DFT results

MgTiRh4Zn2 (P4/mmm), P4/mmm site ordering, fraction of unlike pairs = 67% by PET-OMat-S (machine-learned potential) → ΔE relative to the P4/mmm ordered structure (100% unlike pairs) 0.973 meV per atom